With TASK, we obtain for a near-interfacial Hf atom occupying one Si site in a stack of SiO$_2$ on the polar planes of 4H-SiC (2.5 Å into the amorphous SiO2 from interface 2, the C face, (000-1), of 4H-SiC against SiO2, at a site bonded to 1 C + 3 O) (remark: one site in one model; includes a wider rearrangement of the stack; its rebonding leaves an atom further out short of a bond; the same calculation in HSE06 missed its lab check) an effective correlation energy U_eff at charge state +1 of 1.56 eV, an effective correlation energy U_eff at charge state 0 of -0.68 eV and an effective correlation energy U_eff at charge state -1 of 1.64 eV. With HSE06 hybrid DFT, we obtain for N on O's site near the interface of SiO2 on the polar faces of GaN (2.6 Å into the amorphous SiO2 from interface 2, the N face, (000-1), of GaN against SiO2, at a site bonded to 2 Si) (remark: one site in one model; this method missed its lab check) an effective correlation energy U_eff at charge state 0 of 0.87 eV.